Compound  Symmetry  System  Method  Remark  Highest-frequency Γ mode without LO–TO splitting [cm^-1]
tetragonal Ni2HfSi2  #139  -  HSE06  without LO-TO splitting  501
tetragonal ZrAg2CdS4  #82  on the lattice of CdAg2TiS4  PBEsol  without LO-TO splitting  374